| Formula | Symmetry | System | Method | Result |
|---|---|---|---|---|
| TaNb3Ru4 | Cmmm | - | PET-MAD-S 1.6 (machine-learned potential) | average volume per atom 15.9 Å³/atom |
| (11-20)-oriented CdZnNBr surface | R3m | 6.9 Å thick film | PBE | E_vac − E_CBM 4.66 eV |
| (11-20)-oriented NaBiSeTe surface | R3m | 6.5 Å thick film | LAK | E_vac − E_CBM 3.96 eV |
| CaMg7Si4 | P-43m | - | PBE | unit-cell parameter a 6.466 Å |